We ran ωB97M-V/SMD//B3LYP-D4 on the intermediate for Zn-Se bond breaking in aqueous H₃PO₄ etching of ZnSe (cluster model Zn(OH)(H₂O)₂-SeH) (3 further explicit waters, etchant at 1 mol/L, a path on which the metal first binds the new group; at this point: with the bond whole and a new group other than water on the metal) and found that its bond order (Wiberg) of the Zn–Se linkage to the departing fragment is 0.38, its IAO net charge q(Zn) of the central atom is 1.47 e and its IAO charge on the leaving Se is -0.74 e.